DFT results

Within DFT (r2SCAN), interstitial O in TiSi (Pnma) (most stable site, O next to 1 Si and 3 Ti, O taken from H2O with release of H2) (remark: not checked against measurements) is found to have an E_sol (no ZPE) of 1.17 eV and a zero-point-corrected energy of solution ΔE_sol of 0.97 eV.

Within HSE06 on r2SCAN geometries, an interstitial Mo atom in Si-rich hydrogenated amorphous silicon nitride (a-SiN:H) containing 13 at.% H (q = 0, average of the lowest-energy sites of the cells) (remark: not checked against measurements; the glass is a bond-switching model) is found to have an E_sol (ref. free Mo atom) of -3.31 eV.

One N2 molecule in C₉₆H₅₄ model of a-C:H at 36 at% H (energetically preferred site in one glass model, centered 2.67 Å from the nearest atom of the unperturbed network, closest approach N–H at 2.53 Å) was studied in PBE0-D3(BJ) on r2SCAN+rVV10 geometries (remark: not checked against measurements; the glass is a bond-switching model; for the intact gas, which may also react with the glass), where its dissolution energy (referenced to the free gas, negative if favorable) equals -0.26 eV.

Within r2SCAN+rVV10, one He atom in glassy ZrO₂ (energetically preferred site in one glass model, centered 2.2 Å from the nearest atom of the unperturbed network, closest approach He–O at 2.33 Å) (remark: not checked against measurements; a learned potential made the glass) is found to have a dissolution energy (referenced to the free gas, negative if favorable) of 0.33 eV and a ZPE term in the dissolution energy of 0.06 eV.

Within r2SCAN+rVV10 on rescaled r2SCAN geometries, a phosphorus interstitial defect (Pᵢ) in Ir (Fm3̄m) (ground-state configuration, P adjacent to 6 Ir, P2 gas as the P reservoir) (remark: not checked against measurements; the small cell strains the interstitial, raising its energy) is found to have an E_sol (no ZPE) of 2.27 eV and a solution energy including r2SCAN zero-point energy of 2.34 eV.

Cl bound to the Al vacancy in PtAl₂ (Fm3̄m) (4 Pt and 6 Al around Cl, counting Al vacancy formation relative to pure Al, Cl supplied by HCl with loss of H₂) was studied in PBEsol on rescaled r2SCAN geometries (remark: not checked against measurements), where its E_sol (no ZPE) equals 2.90 eV and its solution energy including r2SCAN zero-point energy equals 2.88 eV.

Substitutional copper on the nitrogen site (Cu_N) in ZrN (Fm3̄m) (chemical potentials bounded by the elemental phases or spontaneous vacancy formation, competing compounds not considered) was studied in PBEsol on r2SCAN geometries (remark: not checked against measurements), where its solution energy of Cu under Zr-rich conditions, relative to bulk Cu equals 2.43 eV and its solution energy of Cu under N-rich conditions, relative to bulk Cu equals 5.40 eV.

Substitutional silver on the hafnium site (Ag_Hf) in HfN (Fm3̄m) was studied in DFT (r2SCAN) (remark: not checked against measurements), where its E_sol(Ag), μ_Ag = E_bulk(Ag), μ_Hf = E_bulk(Hf) equals 4.27 eV.

an Rh atom inserted into amorphous Ru₃₇Ta₃₇N₂₆ (largest interstitial voids as initial sites, relaxed, arithmetic mean over sites) was studied in DFT (r2SCAN) (remark: not checked against measurements; a learned potential made the glass), where its solution energy referenced to bulk Rh equals 0.77 eV.

an K atom inserted into amorphous CaMgSi₂O₆ (in charge state +1, E_F = (E_VBM + E_CBM)/2, averaged over the most favourable site per cell) was studied in r2SCAN+rVV10 on r2SCAN geometries (remark: not checked against measurements; a learned potential made the glass), where its solution energy referenced to bulk K equals -2.03 eV and its E_sol (ref. free K atom) equals -2.95 eV.

Within DFT (r2SCAN), an oxygen interstitial defect (Oᵢ) in Al (Fm3̄m) (ground-state site, O–Al coordination number 4, oxygen uptake from H₂O with H₂ evolution) (remark: this method missed its lab check on heats of solution) is found to have an E_sol (no ZPE) of -1.06 eV and a zero-point-corrected energy of solution ΔE_sol of -1.28 eV.

Within RPBE on r2SCAN geometries, substitutional sodium on the aluminum site (Na_Al) in TiAl₃ (I4/mmm) (most favorable crystallographically distinct site) (remark: not checked against measurements) is found to have an E_sol(Na), μ_Na = E_bulk(Na), μ_Al = E_bulk(Al) of 2.56 eV.

One Xe atom in organosilicate glass (SiCOH) with CH3/Si = 2/3 (Si₂₇C₁₈O₄₅H₅₄ model) (energetically preferred site in one glass model, centered 3.21 Å from the nearest atom of the unperturbed network, closest approach Xe–H at 3.30 Å) was studied in r2SCAN on r2SCAN+rVV10 geometries (remark: not checked against measurements; the glass is a bond-switching model), where its dissolution energy (referenced to the free gas, negative if favorable) equals -0.06 eV.

The bound vacancy–chlorine pair in Pd (Fm3̄m) (Cl neighboring 12 Pd, incl. vacancy formation, μ_Cl from HCl with H₂ as product) was studied in r2SCAN+rVV10 on rescaled r2SCAN geometries (remark: not checked against measurements; run without spin, though r2SCAN would give the crystal moments), where its E_sol (no ZPE) equals 2.06 eV and its solution energy including r2SCAN zero-point energy equals 2.04 eV.

Within RPBE on r2SCAN geometries, substitutional indium on the aluminum site (In_Al) in Al₃Sc (Pm3̄m) (remark: not checked against measurements) is found to have an E_sol(In), μ_In = E_bulk(In), μ_Al = E_bulk(Al) of 0.56 eV.

Within r2SCAN on r2SCAN+rVV10 geometries, one N2 molecule in glassy Si₃N₄ (energetically preferred site in one glass model, centered 2.61 Å from the nearest atom of the unperturbed network, closest approach N–Si at 2.21 Å) (remark: not checked against measurements; a learned potential made the glass; for the intact gas, which may also react with the glass) is found to have a dissolution energy (referenced to the free gas, negative if favorable) of 0.94 eV.